First-principles data

[rev-vdW-DF2] ordered W0.5Mo0.5S0.5Se1.5 (space group P3m1), neutral S vacancy (next to 3 Mo), 36-atom cell: mean outward shift of the defect site's first shell of neighbours = 0.025 Å, largest shift of a host atom = 0.121 Å
[PET-OMat-S (machine-learned potential)] ordered Na0.5Li0.5ScTe2 (space group P4/mmm): formation energy = -1.04 eV/atom